1. zinc-blende ZnSe in F-43m, nitrogen on the selenium site: r2SCAN, against HSE06's band edges depth of the donor charge transition level from the CBM 2.41 eV, defect acceptor level above the valence band edge 0.10 eV, deepest defect level measured from the nearest band edge 0.10 eV